{"compound": "TaMo5", "space_group": "Cmmm", "system": "at p = 10 GPa", "method": "r2SCAN", "a-axis length [angstrom]": 4.431, "b [angstrom]": 9.407, "cell length c [angstrom]": 4.437, "crystal density [g/cm^3]": 11.86, "mean nearest-neighbour (NN) spacing [angstrom]": 2.704, "d_min(Mo–first shell) [angstrom]": 2.691}
{"compound": "Sb2O5", "space_group": "Fdd2", "system": "-2% biaxial strain in the (001) plane", "method": "PBEsol", "remark": "without LO-TO splitting", "maximum zone-center phonon frequency (no LO-TO splitting) [cm^-1]": 835}
{"compound": "CaAl2C2", "space_group": "P-3m1", "method": "HSE06", "calculated smallest valence-to-conduction band gap at the same k-point [eV]": 2.770}
{"compound": "LiNbOsPb", "space_group": "F-43m", "method": "r2SCAN", "cell volume per atom [A^3/atom]": 17}
{"compound": "barium iron tantalate", "space_group": "Fm-3m", "method": "BLYP", "remark": "not the ground state", "net magnetization [μ_B/atom]": 0.5}
{"compound": "MgRuGa", "space_group": "Pmmm", "system": "under biaxial strain of +2.4% in the (100) plane", "method": "PBEsol", "cell volume per atom [A^3/atom]": 18}
{"compound": "CaAg2GeSi", "space_group": "I4mm", "method": "r²SCAN+D3(BJ)-ATM", "calculated band gap E_g [eV]": 0.0}
{"compound": "Al3PAs2", "space_group": "I-4m2", "system": "under biaxial strain of +1% in the (001) plane", "method": "M05-2X", "calculated band gap E_g [eV]": 4.0}